- MgHg2Se2S (Cmc21): r²SCAN refractive index na (E ∥ a) 2.697, nb 2.690, refractive index for light polarized along the c axis 2.689
- SiTe (Cm): r2SCAN and r2SCAN+rVV10 nb 2.733, n for E ∥ (θ = 42° from z, φ = 0° from x) 3.321, n for E ∥ (θ = 48° from z, φ = 180° from x) 3.525